Compound, Space group, Case, Method, Remark, Result
monoclinic SrSe2, C2/c, "P on the Se site (P_Se), 1 in 16", r2SCAN+rVV10, -, net spin moment of the cell 1 μB; largest spin moment on one atom 0.308 μB
orthorhombic Ge2SeTe, Pmc21, "2D slab, 2 layers", HSE06, doubtful, ionization potential 4.4 eV
SnGe3Se8, C2, "Si substituting for Ge (site 2 of 2), 16.7% Si", TPSSh, -, calculated widest gap near the Fermi level 2.457 eV; calculated gap between filled and empty levels 2.457 eV
Zn5Pd, -, "(010)-oriented film, about 12 Å thick, with In for the outermost Zn", OFR2, -, density of states within about 0.2 eV of the Fermi level 0.285 states/eV per atom
CdHg2ZnS4, R3m, -, HSE06, -, calculated widest gap near the Fermi level 1.259 eV; calculated gap between filled and empty levels 1.259 eV
Mg6Ir2Rh, P-3m1, "(10-10) surface, 7.8 Å film", r2SCAN, -, surface energy 1.6 J/m²
Sc5Ga2Te, Fmmm, "Al substituting for Ga, 1 in 8", HSE06, -, density of states within about 0.4 eV of the Fermi level 0.735 states/eV per atom
hexagonal Ti4SiC2S(11-20) surface, P-6m2, 6.2 Å film, HSEsol, -, density of states within about 0.2 eV of the Fermi level 0.407 states/eV per atom
tetragonal NiMg7O8, P4/mmm, "neutral O vacancy defect (Vac_O) (site 3 of 4), 32-atom cell", BLYP+U, doubtful, calculated widest gap near the Fermi level 0.863 eV
monoclinic Ni3Mg2O8, C2/m, "Cl on the O site (Cl_O) (next to 1 Mg and 2 Ni), 1 in 16", SCAN+rVV10, -, net spin moment of the cell 1 μB; largest spin moment on one atom 0.543 μB
rhombohedral TiZr3Se8, R-3m, "2D slab, 2 layers", HSE06+D3, -, mean distance to the nearest neighbour 2.616 Å; height between the outermost atoms 9.669 Å; mean spacing of the layers 6.495 Å
HfAs, Cmcm, "(001) surface, 10.9 Å film", HSE06, doubtful: it includes the strain energy of another functional's geometry, surface energy 1.9 J/m²
monoclinic Ni2Co2Ru(100) surface, C2/m, 10.8 Å film, r2SCAN, doubtful: it includes the strain energy of another functional's geometry, surface energy 2.5 J/m²
CoBaSi2, -, "(100)-oriented film, about 10 Å thick (on the ordered crystal's own axes), with La for the outermost Ba", PBEsol, -, mean distance to the nearest neighbour 2.497 Å; height between the outermost atoms 7.790 Å; distance from a replaced site to the nearest atom of the rest of the film 3.041 Å
cubic HgEu, Pm-3m, -, rMS-RPBEl, -, density of states within about 0.4 eV of the Fermi level 3.012 states/eV per atom; spin polarisation near the Fermi level 80.26 %; largest spin moment on one atom 6.604 μB
tetragonal Sn5AuSb4(100) surface, I4/mmm, 8.5 Å film, optB88-vdW, doubtful, density of states within about 0.2 eV of the Fermi level 0.452 states/eV per atom